First-principles data

We ran r2SCAN+rVV10 on the band of the O-C stretch of CH2 bonded to C and O (mixed with the C-C stretch of CH3 bonded to C; the 3rd highest in wavenumber of 3 such; one mode per cell) at the reacting site after the step O-H* + Hf(OEt)4 → O-Hf(OEt)3* + EtOH on α-cristobalite SiO2(101) with 4.9 single silanols per nm² (1.6 nm² cell) (remark: the product may have lower forms) and found that its average interatomic distance in the bonds that stretch is 1.420 angstrom, its Cartesian IFC between the bonded atoms in the bond direction is 18.9 eV/Å² and its proportion of the band due to the named motion is 48 %.